First-principles data

Compound & Space group & Theory & Remark & Result \\
\hline
triclinic ordered Hf₀.₅Zr₀.₅O₂ & P1̄ & r²SCAN & - & elastic constant (C45) -1.4 GPa; elastic constant (C46) 10.3 GPa; elastic constant (C56) 1.4 GPa \\
orthorhombic Ag₄YSi₂ & Cmmm & r²SCAN & - & nearest neighbours (Si–Si) 2.29 Å; nearest neighbours (Ag–Si) 2.56 Å; nearest neighbours (Y–Si) 3.13 Å \\
rhombohedral ULi₆KO₆ & R3̄m & r2SCAN+U & - & electron effective mass 4.90 electron masses \\
monoclinic AgLaPbTe₃ & P2₁/m & r2SCAN+rVV10 & - & energy above hull 35 meV/atom; cohesive energy 3.95 eV/atom; density 7.17 g/cm³; formation energy with spin-orbit coupling -0.912 eV/atom \\
tetragonal ordered Sr₀.₅Ca₀.₅GeN₂ & I4̄ & r²SCAN & - & electron effective mass 0.33 electron masses \\
tetragonal VK₄Cl₆ & P4/mnc & r2SCAN+U+rVV10 & - & volume 26.9 Å³ per atom \\
triclinic IrP₂O₇ & P1̄ & HSE & - & computed band gap 1.79 eV \\
rhombohedral Nb₂PTe₂ & R3̄m & r2SCAN+rVV10 & - & states at the Fermi level 0.41 per eV per atom \\
monoclinic VKRbCl₆ & C2 & r2SCAN+U+rVV10 & - & magnetisation 0.041 T \\
tetragonal Sn₃Te & P4/mmm & HSE & - & computed band gap with spin-orbit coupling 0.00 eV \\
tetragonal TiAg₂Na₂S₄ & I4̄2m & r2SCAN+rVV10 & - & volume 24.2 Å³ per atom \\
Ba2CaOsO6 & Fm-3m & r²SCAN & - & permittivity at 633 nm (ε1) 5.4; permittivity at 633 nm (ε2) 0.10 \\
B2 RhSc & - & r²SCAN & - & elastic constant (C11) 252 GPa; elastic constant (C12) 101 GPa; elastic constant (C44) 58.7 GPa \\
Pt4Cd3Al & P4/mmm & r²SCAN & - & interband ε2 (0.5 eV) 81; interband ε2 (0.75 eV) 41; interband ε2 (1 eV) 24; interband ε2 (1.25 eV) 21; interband ε2 (1.5 eV) 15; interband ε2 (2 eV) 13 \\
SrAu3Al3 & Pmmn & r²SCAN & - & interband ε2 (0.5 eV) 75; interband ε2 (0.75 eV) 68; interband ε2 (1 eV) 55; interband ε2 (1.25 eV) 36; interband ε2 (1.5 eV) 23; interband ε2 (2 eV) 11 \\
CoPt3 & P4/mmm & r²SCAN & - & mean Bader basin volume (Co) 9.7 Å³; mean Bader basin volume (Pt) 15.9 Å³ \\
orthorhombic Ga₄CuPdY₂ & Amm2 & r²SCAN & metallic, and in good metals electrons carry most of the heat & electronic thermal conductivity by Wiedemann Franz at 300 K 25 W/(m K); bulk over shear modulus 1.66; longitudinal sound speed 5.01 km/s; transverse sound speed 2.89 km/s; mean sound speed 3.21 km/s; Debye temperature 365 K; minimum lattice thermal conductivity 0.88 W/(m K) \\
tetragonal InMg₂Y & P4/mmm & r²SCAN & - & permittivity at 633 nm (ε1) 1.8; permittivity at 633 nm (ε2) 15 \\
hexagonal Pd₄V₃ & P6/mmm & r²SCAN & - & mean Bader basin volume (V) 10.4 Å³; mean Bader basin volume (Pd) 16.8 Å³ \\
Ba2Pd6AlP & R-3m & r²SCAN & - & interband ε2 (3 eV) 11; interband ε2 (5 eV) 4.9 \\
La5MgTe8 & I-4 & r2SCAN+rVV10 & - & nearest neighbours (Mg–Te) 3.02 Å; nearest neighbours (La–Te) 3.21 Å \\
orthorhombic InBiTe & Pnma & r2SCAN+SOC & - & valence spin splitting 0.00 meV; valence spin splitting coefficient α 0.00 eV Å; conduction spin splitting 0.00 meV; conduction spin splitting coefficient α 0.00 eV Å \\
cubic AlZnNiCo & F4̄3m & r²SCAN & - & mean Bader charge (Co) -0.89 e; mean Bader charge (Ni) -1.06 e; mean Bader charge (Zn) 0.12 e; mean Bader charge (Al) 1.82 e \\
monoclinic ordered CeI₀.₅Cl₂.₅ & Pm & r2SCAN+U & - & computed band gap 1.88 eV \\